DFT results

At the MACE-MPA-0 (machine-learned potential) level, Ba2SrTi3O9 [No. 25] (uniaxially strained by -1% along [010]) shows a total energy per atom referenced to zero strain of 0.796 meV atom⁻¹ and a stress along the uniaxial loading direction (positive for tension) of -1.952 GPa. At the r2SCAN level, ordered LaTa0.5Nb0.5O4 [No. 5] (-0.75% biaxial strain parallel to (100)) shows a total energy per atom referenced to zero strain of 1.067 meV atom⁻¹ and an average in-plane normal stress (+ tensile, − compressive) of -1.419 GPa. According to PET-OMAD-S+D3(BJ) (machine-learned potential), Sc3Al2N5 [R-3m] (+1.2% biaxial strain in the (0001) plane) has a total energy per atom referenced to zero strain of 4.530 meV atom⁻¹ and an average in-plane normal stress (+ tensile, − compressive) of 6.089 GPa. At the SevenNet-l3i5 (machine-learned potential) level, a sheet of WMoTe4 (+1% biaxial strain in its plane) shows a total energy per atom referenced to zero strain of 2.235 meV atom⁻¹ and an average in-plane stress σ_2D (+ tensile, − compressive) of 0.956 N/m. At the WC level, a freestanding sheet of ordered ZrS0.5SeTe0.5 (under an in-plane biaxial strain of -1%) shows a total energy per atom referenced to zero strain of 2.272 meV atom⁻¹ and an average in-plane stress σ_2D (+ tensile, − compressive) of -0.762 N/m. According to PBEsol, PtCuSn2 [P-3m1] (+1.6% biaxial strain in the (0001) plane, other dimensions held) (remark: doubtful) has a total energy per atom referenced to zero strain of 6.711 meV atom⁻¹. At the PBEsol level, NbTi3C4 [No. 47] (+1.2% biaxial strain parallel to (001)) shows a total energy per atom referenced to zero strain of 4.859 meV atom⁻¹ and an average in-plane normal stress (+ tensile, − compressive) of 7.144 GPa. According to PET-OMat-S (machine-learned potential), Li7Ag2N3 [No. 166] (+5.4% shear deformation between [1-100] and [0001]) has a total energy per atom referenced to zero strain of 2.402 meV atom⁻¹ and a shear component of the stress tensor of 1.220 GPa. According to LDA, CuNbO3 [No. 167] (uniaxially strained by -3.6% along [1-100]) has a total energy per atom referenced to zero strain of 4.180 meV atom⁻¹ and a stress along the uniaxial loading direction (positive for tension) of -3.916 GPa. At the EAM (force field) level, hexagonal close-packed rhenium (uniaxially strained by -1.6% along [1-100]) shows a total energy per atom referenced to zero strain of 5.161 meV atom⁻¹ and a stress along the uniaxial loading direction (positive for tension) of -6.943 GPa. At the PET-OMat-S (machine-learned potential) level, Ba2HfZrO6 [P4/mmm] (+4.5% uniaxial strain along [100]) shows a total energy per atom referenced to zero strain of 20.89 meV atom⁻¹ and a stress along the uniaxial loading direction (positive for tension) of 9.819 GPa. At the PBE level, Ge4SSe7 [C2] (+1% biaxial strain in the (010) plane) shows a total energy per atom referenced to zero strain of 0.746 meV atom⁻¹ and an average in-plane normal stress (+ tensile, − compressive) of 0.403 GPa. At the Stillinger-Weber (force field) level, ordered Cd0.4Hg0.4Zn0.2Te [No. 160] (+1.5% equibiaxial strain in (0001), other strain components zero) shows a total energy per atom referenced to zero strain of 4.822 meV atom⁻¹ and an average in-plane normal stress (+ tensile, − compressive) of 1.530 GPa. At the SevenNet-0 (machine-learned potential) level, Ba2RuTaO6 [No. 123] (+3.6% equibiaxial strain in (001), other strain components zero) shows a total energy per atom referenced to zero strain of 37.19 meV atom⁻¹ and an average in-plane normal stress (+ tensile, − compressive) of 11.04 GPa. At the RPBE level, hexagonal La2O2S [P-3m1] (+0.75% biaxial strain in the (0001) plane) shows a total energy per atom referenced to zero strain of 1.052 meV atom⁻¹ and an average in-plane normal stress (+ tensile, − compressive) of 1.109 GPa. According to PBEsol, ScInAlN3 [P3m1] (+1% biaxial strain in the (0001) plane, other dimensions held) has a total energy per atom referenced to zero strain of 3.316 meV atom⁻¹ and an average in-plane normal stress (+ tensile, − compressive) of 5.148 GPa. According to r2SCAN, HfWO4 [No. 7] (+6.75% shear deformation between [001] and [010]) has a total energy per atom referenced to zero strain of 18.68 meV atom⁻¹ and a shear component of the stress tensor of 7.978 GPa. According to PET-OMAD-S (machine-learned potential), WGeO4 [No. 52] (+1% equibiaxial strain in (010), other strain components zero) has a total energy per atom referenced to zero strain of 1.668 meV atom⁻¹ and an average in-plane normal stress (+ tensile, − compressive) of 1.948 GPa. At the PBE level, AuCuSn8 [No. 21] (uniaxially strained by -1% along [010]) (remark: doubtful: the k-mesh, or the interpolation on it, may be too coarse) shows a total energy per atom referenced to zero strain of 0.581 meV atom⁻¹ and a stress along the uniaxial loading direction (positive for tension) of -0.652 GPa. At the PW91 level, BaSb2O6 (barium antimonate) [No. 162] (+1.2% biaxial strain parallel to (0001)) shows a total energy per atom referenced to zero strain of 3.377 meV atom⁻¹ and an average in-plane normal stress (+ tensile, − compressive) of 2.668 GPa. At the RPBE level, ordered Sn0.25Ge0.75Se [No. 8] (+2.25% shear deformation between [001] and [010]) shows a total energy per atom referenced to zero strain of 1.141 meV atom⁻¹ and a shear component of the stress tensor of 0.634 GPa. At the SevenNet-0 (machine-learned potential) level, LaFeSi [No. 129] (-4.5% [001] uniaxial strain, lateral dimensions fixed) shows a total energy per atom referenced to zero strain of 10.24 meV atom⁻¹ and a stress along the uniaxial loading direction (positive for tension) of -3.757 GPa. At the PBEsol level, Ta2O5 (tantalum pentoxide) [No. 59] (-2% biaxial strain parallel to (100)) shows a total energy per atom referenced to zero strain of 17.87 meV atom⁻¹ and an average in-plane normal stress (+ tensile, − compressive) of -10.21 GPa. At the PBEsol+D3(BJ) level, cubic diamond (carbon) (+3% biaxial strain parallel to (110)) shows a total energy per atom referenced to zero strain of 36.18 meV atom⁻¹ and an average in-plane normal stress (+ tensile, − compressive) of 33.83 GPa. At the PET-MAD-S 1.6 (machine-learned potential) level, InGaN2 [Cm] (-4.5% uniaxial strain along [001], other dimensions held) shows a total energy per atom referenced to zero strain of 23.54 meV atom⁻¹ and a stress along the uniaxial loading direction (positive for tension) of -12.84 GPa. At the SevenNet-l3i5 (machine-learned potential) level, Ba3TaTi2O9 [No. 123] (uniaxially strained by -3% along [100]) shows a total energy per atom referenced to zero strain of 9.518 meV atom⁻¹ and a stress along the uniaxial loading direction (positive for tension) of -7.717 GPa. At the SevenNet-0 (machine-learned potential) level, a freestanding sheet of VS2 (vanadium disulfide) (in-plane uniaxial ε = +3%, ⊥ shortest lattice translation) shows a total energy per atom referenced to zero strain of 4.423 meV atom⁻¹ and an in-plane uniaxial stress (+ tensile, − compressive) of 1.572 N/m. According to PBEsol, ScPb2TaO6 [No. 38] (uniaxially strained by +1% along [001]) has a total energy per atom referenced to zero strain of 0.570 meV atom⁻¹ and a stress along the uniaxial loading direction (positive for tension) of 1.349 GPa. At the EAM (force field) level, L12 TaCo3 (+1.5% biaxial strain parallel to (111)) shows a total energy per atom referenced to zero strain of 6.766 meV atom⁻¹ and an average in-plane normal stress (+ tensile, − compressive) of 5.695 GPa. According to PET-OMat-S (machine-learned potential), Mn3PtN [No. 115] (-3.6% biaxial strain parallel to (001)) (remark: doubtful) has a total energy per atom referenced to zero strain of 21.41 meV atom⁻¹ and an average in-plane normal stress (+ tensile, − compressive) of -7.424 GPa. According to SevenNet-0+D3(BJ) (machine-learned potential), K2CO3 (potassium carbonate) [No. 194] (uniaxially strained by -3% along [0001]) has a total energy per atom referenced to zero strain of 0.854 meV atom⁻¹ and a stress along the uniaxial loading direction (positive for tension) of -0.561 GPa. According to PET-OMat-S (machine-learned potential), In2GaAl3N6 [No. 8] (+1.5% shear deformation between [100] and [010]) has a total energy per atom referenced to zero strain of 0.726 meV atom⁻¹ and a shear component of the stress tensor of 1.248 GPa.